First-principles data

Within r2SCAN meta-GGA, rhombohedral SrPdCuGa (R3m) is found to have a plasma frequency of 6.06 eV, a r.m.s. Fermi speed of 8.11 ×10⁵ m/s, a ρ·λ of 11.9 ×10⁻¹⁶ Ω m², a minimum plasma frequency of 2.94 eV, a ħω_p (max) of 7.13 eV and a ρλ along the most favorable axis of 8.84 ×10⁻¹⁶ Ω m².
monoclinic Sc<sub>3</sub>GeTe<sub>2</sub> (C2/c) was studied in r2SCAN meta-GGA, where its intensity reflection coefficient at 450 nm equals 38 %, its intensity reflection coefficient at 550 nm equals 39 %, its intensity reflection coefficient at 633 nm equals 38 % and its intensity reflection coefficient at 650 nm equals 39 %.
Within r²SCAN + SOC, cubic Ba<sub>2</sub>CoPaO<sub>6</sub> (Fm-3m) is found to have a magnitude of the valence-band spin splitting of 0.00 meV, a k-linear spin-splitting coefficient of the valence band of 0.00 eV Å, a conduction-band spin splitting of 0.00 meV and a spin-splitting parameter α of the conduction band of 0.00 eV Å.
Within r2SCAN meta-GGA, Sc2Ir (Fd-3m) is found to have a partial DOS of Sc 3d states at E<sub>F</sub> per eV and Sc atom of 1.15 and a partial DOS of Ir 5d states at E<sub>F</sub> per eV and Ir atom of 0.19.
orthorhombic Cs<sub>2</sub>Fe<sub>2</sub>P<sub>3</sub>O<sub>8</sub>F<sub>7</sub> (Aea2) was studied in r²SCAN+U, where its calculated minimum direct band gap equals 3.02 eV.
monoclinic CaNiGe<sub>2</sub>O<sub>6</sub> (P2<sub>1</sub>/c) was studied in r²SCAN+U, where its calculated minimum direct band gap equals 3.16 eV.
Within r2SCAN meta-GGA, Ba2Zn2GeSi (P-6m2) is found to have a DOS at E<sub>F</sub> of 0.19 per eV per atom.
triclinic LiVI<sub>4</sub> (P-1) was studied in r²SCAN+U+rVV10, where its electron effective mass m* (in-plane) equals 4.1 m_0, its electron DOS mass m<sub>de</sub> equals 3.5 m_0, its conduction-band effective DOS at room temperature equals 1.6e+20 cm⁻³, its energy distance to the next-lowest conduction band with the same spin orientation equals 0.89 eV, its separation between the spin-up and spin-down conduction band minima equals 1.39 eV and its hole effective mass m<sub>h</sub>* equals 1.3 m_0.
Within r2SCAN meta-GGA, monoclinic AgAuTeS<sub>3</sub> (P2<sub>1</sub>/m) is found to have an average atomic basin volume of silver from Bader analysis of 21.3 Å3, an average atomic basin volume of gold from Bader analysis of 21.7 Å3, an average atomic basin volume of tellurium from Bader analysis of 27.8 Å3 and an average atomic basin volume of sulfur from Bader analysis of 23.1 Å3.
Within r²SCAN+rVV10, MgSn4Te5 (R-3m) is found to have an onset of interband transitions of 0.44 eV, a localised surface plasmon Q factor (−ε<sub>1</sub>/ε<sub>2</sub>) for 633 nm light of 0.03, a solar absorptance of an opaque sample of 37 %, a daylight transmission at 10 nm thickness of 11 %, a bandwidth of hyperbolic dispersion of 0.00 eV and a mean imaginary dielectric constant ε₂ due to interband transitions at wavelengths of 800 to 2500 nm of 18.
Within r²SCAN+U, cubic Li<sub>4</sub>Cu<sub>3</sub>AcF<sub>12</sub> (Im-3) is found to have an imaginary part of the dielectric constant due to interband transitions at 0.5 eV of 0.00, an imaginary part of the dielectric constant due to interband transitions at 0.75 eV of 0.00, an imaginary part of the dielectric constant due to interband transitions at 1 eV of 0.00, an imaginary part of the dielectric constant due to interband transitions at 1.25 eV of 0.00, an imaginary part of the dielectric constant due to interband transitions at 1.5 eV of 0.00 and an imaginary part of the dielectric constant due to interband transitions at 2 eV of 0.00.
monoclinic Ca<sub>2</sub>Ir<sub>2</sub>InAl<sub>3</sub> (Cm) was studied in r2SCAN meta-GGA, where its L* equals 77, its CIELAB red-green coordinate a* equals 6, its b* coordinate in CIELAB colour space equals 8 and its C*<sub>ab</sub> equals 10.
Within r2SCAN meta-GGA, tetragonal SrRuRhSb<sub>2</sub> (I-4m2) is found to have an unscreened plasma energy of the conduction electrons of 3.62 eV, a minimum unscreened ħω_p over polarizations of 3.13 eV, a lowest-energy plasmon of 12.03 eV, a solar absorptance of an opaque sample of 48 %, a daylight transmission at 10 nm thickness of 32 % and a bandwidth of hyperbolic dispersion of 0.00 eV.
Within r2SCAN meta-GGA, monoclinic Pa<sub>8</sub>TiS<sub>17</sub> (C2/m) is found to have a volume per atom of 22.4 Å³/atom.
Sr2InNbO6 (C2/m) was studied in r2SCAN meta-GGA, where its In quadrupolar coupling magnitude equals 24.5 MHz, its highest In NQR frequency equals 4.03 MHz, its zz component of the Nb electric-field-gradient tensor in its principal axis system equals 1.29 ×10²¹ V/m², its asymmetry parameter of the electric field gradient at Nb equals 0.66, its Nb quadrupolar coupling magnitude equals 9.94 MHz and its highest Nb NQR frequency equals 1.60 MHz.
Within r²SCAN+U, rhombohedral Fe<sub>13</sub>O<sub>14</sub> (R-3) is found to have a Fe 3d orbital occupancy per atom of 6.1, a normalized first moment of the occupied Fe 3d projected density of states about E<sub>F</sub> of -4.27 eV, an O 2p orbital occupancy per atom of 5.3 and a normalized first moment of the occupied O 2p projected density of states about E<sub>F</sub> of -4.50 eV.
Within r2SCAN meta-GGA, monoclinic SrAgScSe<sub>3</sub> (P2<sub>1</sub>/m) is found to have an Ag 4d orbital occupancy per atom of 9.8, an occupied Ag 4d band center relative to the valence band maximum of -4.24 eV, a Sc 3d orbital occupancy per atom of 1.6, a Se 4p orbital occupancy per atom of 5.0 and an occupied Se 4p band center relative to the valence band maximum of -2.58 eV.
Within r2SCAN meta-GGA, tetragonal La<sub>2</sub>AgZn<sub>4</sub>Si<sub>3</sub> (P-4m2) is found to have a partial DOS of La 5d states at E<sub>F</sub> per eV and La atom of 0.53, a partial DOS of La 4f states at E<sub>F</sub> per eV and La atom of 0.068, a partial DOS of Ag 4d states at E<sub>F</sub> per eV and Ag atom of 0.040, a partial DOS of Zn 3d states at E<sub>F</sub> per eV and Zn atom of 0.008 and a partial DOS of Si 3p states at E<sub>F</sub> per eV and Si atom of 0.15.
orthorhombic NpBPO (Pmc2<sub>1</sub>) was studied in r2SCAN meta-GGA, where its plasma frequency equals 0.60 eV, its r.m.s. Fermi speed equals 1.49 ×10⁵ m/s, its ρ·λ equals 233 ×10⁻¹⁶ Ω m², its minimum plasma frequency equals 0.40 eV, its ħω_p (max) equals 0.80 eV and its ρλ along the most favorable axis equals 137 ×10⁻¹⁶ Ω m².
Within r2SCAN meta-GGA, monoclinic NaGdGe<sub>2</sub>O<sub>6</sub> (C2/c) is found to have an electron DOS mass m<sub>de</sub> of 0.45 m_0, a conduction-band effective DOS at room temperature of 7.5e+18 cm⁻³, an energy distance to the next-lowest conduction band with the same spin orientation of 1.21 eV, a hole effective mass m<sub>h</sub>* of 12 m_0, a DOS effective mass m*<sub>DOS</sub> (holes) of 9.0 m_0 and an effective density of states in the valence band at room temperature of 6.8e+20 cm⁻³.
Within r2SCAN meta-GGA, tetragonal YZr<sub>2</sub>Nb (P4/mmm) is found to have a nearest-neighbour Zr–Nb distance of 2.95 angstrom and a nearest-neighbour Y–Zr distance of 3.38 angstrom.
Within r²SCAN shifted to the HSE06 gap, rhombohedral Li<sub>7</sub>TaO<sub>6</sub> (R3) is found to have a zero-frequency electronic refractive index of 1.79, a high-frequency dielectric constant ε<sub>∞</sub> of 3.20, a n at 589 nm of 1.82, a long-wavelength Δn of 0.032, a birefringence Δn at 589 nm of 0.036 and an Abbe number V<sub>d</sub> of 40.
Within HSE06 hybrid DFT, monoclinic FrKTe<sub>5</sub> (Cm) is found to have a calculated bandgap of 0.96 eV.
MgAg2Sn (P4/mmm) was studied in r2SCAN meta-GGA, where its L* equals 86, its CIELAB red-green coordinate a* equals -1, its b* coordinate in CIELAB colour space equals -5 and its C*<sub>ab</sub> equals 5.
rhombohedral Y<sub>3</sub>Ag<sub>3</sub>HfTe<sub>8</sub> (R-3m) was studied in r²SCAN+rVV10, where its in-plane (ab) electron effective mass equals 0.71 m_0 and its effective electron mass in the c direction equals 0.41 m_0.
orthorhombic Mg<sub>7</sub>Ag<sub>2</sub>Zn<sub>2</sub> (Imm2) was studied in r2SCAN meta-GGA, where its nearest-neighbour Mg–Zn distance equals 2.72 angstrom and its nearest-neighbour Mg–Ag distance equals 2.77 angstrom.
Within r²SCAN+U, monoclinic Ba<sub>3</sub>MnSb<sub>2</sub>O<sub>9</sub> (C2/c) is found to have a first-order pressure coefficient of the electronic gap of -27.6 meV/GPa, a calculated hydrostatic deformation potential of the gap (dE_g/dlnV) of 3.01 eV, a calculated dE_g^dir/d ln V of 3.01 eV, a slope of ln(magnetic moment) vs. ln(volume) of 0.06 and a bulk modulus B of 109 GPa.
Within r2SCAN meta-GGA, Pt6AuGa (P4/mmm) is found to have a shear elastic modulus of 42.8 GPa, a Young modulus of 121 GPa, a negative ratio of transverse to axial strain of 0.42, a mass per unit volume of 19.4 g/cc, a bulk modulus B of 239 GPa and an A<sub>U</sub> of 1.2.
rhombohedral NH<sub>4</sub>PbCl<sub>3</sub> (R3) was studied in r²SCAN shifted to the HSE06 gap, where its zero-frequency electronic refractive index equals 1.83, its high-frequency dielectric constant ε<sub>∞</sub> equals 3.36, its n at 589 nm equals 1.90, its long-wavelength Δn equals 0.047, its birefringence Δn at 589 nm equals 0.058 and its Abbe number V<sub>d</sub> equals 16.
Within r2SCAN meta-GGA, orthorhombic CaBiMgO<sub>4</sub> (Imma) is found to have a nearest-neighbour Mg–O distance of 2.14 angstrom, a nearest-neighbour Bi–O distance of 2.20 angstrom and a nearest-neighbour Ca–O distance of 2.23 angstrom.
Within r²SCAN+rVV10, sanguite (KCuCl3) (P21/c) is found to have an electron DOS mass m<sub>de</sub> of 14 m_0, a conduction-band effective DOS at room temperature of 1.4e+21 cm⁻³, an energy distance to the next-lowest conduction band with the same spin orientation of 0.00 eV, a hole effective mass m<sub>h</sub>* of 11 m_0, a DOS effective mass m*<sub>DOS</sub> (holes) of 14 m_0 and an effective density of states in the valence band at room temperature of 1.3e+21 cm⁻³.
Within r²SCAN+U shifted to the HSE06 gap, monoclinic Mn<sub>3</sub>Sn<sub>3</sub>Te<sub>2</sub>O<sub>16</sub> (Cm) is found to have a refractive index n at 28° from [100] (λ = 589 nm) of 2.05, a refractive index (589 nm, 43° from c) of 2.11 and a 589 nm refractive index along an indicatrix axis inclined at 34° to b of 2.26.